Calculated properties

rMGGAC predicts that Nb₃WAl₂C₂ (No. 156) has a density of states within about 0.2 eV of the Fermi energy of 0.341 states/eV per atom.
LDA predicts that GaAlTe2 (I4/mcm) (on the lattice of GaAlSe2) has a density of states within about 0.2 eV of the Fermi energy of 0.063 states/eV per atom.
r2SCAN gives Pd₆InGe (No. 69) a density of states within about 0.2 eV of the Fermi energy of 0.447 states/eV per atom.
optB88-vdW gives ZrSeTe (No. 156) (-1.2% biaxial strain in the (0001) plane) a density of states within about 0.2 eV of the Fermi energy of 0.241 states/eV per atom.
MS0 predicts that Zr₃NbN (No. 221) has a density of states within about 0.2 eV of the Fermi energy of 0.583 states/eV per atom.
LDA predicts that WRu₃CoSi₅ (No. 99) (-1.2% biaxial strain in the (001) plane) has a density of states within about 0.2 eV of the Fermi energy of 0.476 states/eV per atom.
PBEsol predicts that Mo₂VCr₂N₅ (No. 160) (remark: doubtful: the average over energy may be far from the value at the Fermi level itself, and can even change the other way) has a density of states within about 0.2 eV of the Fermi energy of 0.545 states/eV per atom.
SCAN gives CaMg₂Pt (No. 63) a density of states within about 0.2 eV of the Fermi energy of 0.555 states/eV per atom.
r2SCAN gives MgPt4Zn3 (I4/mmm) a density of states within about 0.2 eV of the Fermi energy of 0.215 states/eV per atom.
optB86b-vdW gives URhGa₅ (No. 123) (+2.4% uniaxial strain along [100], other dimensions held) a density of states within about 0.2 eV of the Fermi energy of 0.659 states/eV per atom.
LAK predicts that ZrW₂HfC₄ (No. 12) (on the lattice of ZrW2TiC4) has a density of states within about 0.2 eV of the Fermi energy of 0.253 states/eV per atom.
PBEsol gives Co₂AlPb₂ (No. 164) a density of states within about 0.2 eV of the Fermi energy of 0.941 states/eV per atom, a GH of 21.55 GPa, a VRH Young's modulus of 57.86 GPa, an elastic stiffness c11 of 141.5 GPa, an elastic stiffness c12 of 61.25 GPa and an elastic stiffness c13 of 37.33 GPa.
PBEsol gives CdLaPd2 (R-3m) a density of states within about 0.2 eV of the Fermi energy of 0.518 states/eV per atom and a ⟨vF⟩ of 4.947 10⁵ m/s.
HISS predicts that AuIn₂ (No. 225) (+0.75% uniaxial strain along [111]) has a density of states within about 0.2 eV of the Fermi energy of 0.293 states/eV per atom and a ⟨vF⟩ of 14.25 10⁵ m/s.
r2SCAN gives Hf₆Sn₂As (No. 189) a density of states within about 0.2 eV of the Fermi energy of 0.368 states/eV per atom, a GH of 62.31 GPa, a VRH Young's modulus of 161.5 GPa, an elastic stiffness c11 of 217.5 GPa, an elastic stiffness c12 of 81.66 GPa and an elastic stiffness c13 of 107.1 GPa.
BEEF-vdW predicts that V₂TeSe₆ (No. 162) (on the lattice of Sn2TeSe6) has a density of states within about 0.2 eV of the Fermi energy of 1.111 states/eV per atom, a spin polarization near the Fermi level of 92.25 % and a largest local spin magnetic moment μ_spin of 1.476 μB.